Computed values

Q: What does scalar-relativistic r2SCAN give for the Re–Tl pair (neutral atoms, isolated) (lowest electronic state found, classical scattering, repulsive part of the potential, vs. center-of-mass energy) (remark: not checked against measurements)?
A: The σMT(E = 100 eV) is 5.95 Å², the σMT(E = 300 eV) is 3.88 Å², the σMT(E = 1000 eV) is 2.29 Å² and the σMT(E = 3000 eV) is 1.34 Å².